First-principles data

Calculations on Hg6SeSTe4 (space group C2, monoclinic) with DFT-LDA (remark: doubtful: it includes the strain energy of another functional's geometry) yield an E_mix (ref. Hg3SeTe2 and Hg3STe2, both C2) of -0.097 meV per atom.